Simulation summary

formula, case, functional, remark, initial-state O 1s binding-energy shift (relative to its element's mean in the defect-free film) [eV], initial-state O 1s binding-energy shift (relative to the same atom without the defect) [eV]
underdense amorphous InGaZnO₄ of density 5.53 g/cm³, "O atom (bonded to 2 In, 1 Ga and 1 Zn; 3.19 Å from the defect) at an O vacancy (charge 0; the missing O was bonded to 1 Ga and 2 Zn; nearest metals Ga at 1.4 Å, Zn at 1.8 Å, Ga at 2.9 Å, Zn at 3.1 Å and Ga at 3.8 Å)", DFT-r2SCAN, not checked against measurements; a learned potential made the glass; with the core hole its sign may differ, 0.18, -0.05